orthorhombic platinum silicide, neutral Si-site vacancy, -2% biaxial strain in the (001) plane, 32-atom supercell / DFT-PBE / average DOS within approximately ±0.4 eV of the Fermi level: 0.229 states/eV per atom
ordered Si1.5Ge1.5N4 [Pm] / DFT-r2SCAN (remark: doubtful: it includes the strain energy of another functional's geometry) / ΔHf: -0.73 eV/atom
lanthanum ruthenium silicide (LaRu2Si2) [I4/mmm], Au atom occupying a Ru lattice site, 1/10 substitution / PET-OMAD-S (machine-learned potential) / ΔE_sub: 0.33 eV
ordered Nb0.5Ta0.5 [Cmmm], (100)-oriented surface, d_slab = 4.9 Å / DFT-PBEsol / calculated band gap Eg: 0.00 eV
TaNb3 [Fm-3m], V substituting for Ta, 1 in 8 / PET-MAD-S 1.6 (machine-learned potential) / ΔE_sub: 0.15 eV
cristobalite-like GeSe2 [I-42d], (110) surface, 14.3 Å film / DFT-PBEsol / E_vac − E_CBM: 4.74 eV
η-Hf3N2 [R-3m], neutral Hf interstitial, 35-atom cell, N-rich / SevenNet-0 (machine-learned potential) / formation enthalpy: 6.88 eV
Br2ClCsSr [Pm] / rev-vdW-DF2 (remark: doubtful) / mh* (harmonic average over directions): 1.632 m_e
GeSiTi [C2/c], (010)-oriented surface, d_slab = 12.5 Å / DFT-PBEsol / nearest-neighbor distance averaged over all atoms: 2.549 Å / geometric slab thickness excluding atomic radii: 11.64 Å / minimum interatomic distance: 2.514 Å
iron palladium [R-3m], (11-20)-oriented surface, d_slab = 8.0 Å / DFT-PBEsol (remark: doubtful: differences from other cells or methods may come from unequal k-meshes, smearings or other settings) / maximum local spin moment: 3.019 Bohr magnetons
Pb5SSe2Te2 [R3m], (010) surface, 8.8 Å film / HSE03 / calculated band gap Eg: 1.39 eV
Hf3CN2 [Immm], (010) surface, 9.1 Å film / PET-MAD-S 1.6 (machine-learned potential) / surface energy: 1.62 J/m2
ordered AgIn0.5Ga0.5Se2 [I-4], neutral In on the Ag site (site 2 of 2), 32-atom supercell, elemental reference states / PBE+D3 (remark: doubtful: it includes the strain energy of another functional's geometry) / formation enthalpy: 1.21 eV
Mn-Rh compound MnRh [Pm-3m], (110)-oriented surface, d_slab = 8.5 Å / SevenNet-0 (machine-learned potential) / surface energy: 1.53 J/m2
AsClInLi [R3m] / revPBE / mean atomic volume: 28.9 Å³/atom
ordered Ta0.5Nb0.5P2 [Cm], neutral N interstitial, 36-atom supercell, elemental reference states / TPSS (remark: doubtful: it includes the strain energy of another functional's geometry) / formation enthalpy: 2.54 eV